At the r2SCAN level, the (11-1) surface of ZnAlTaO5 (Cc) shows a surface formation energy of 1.24 J/m².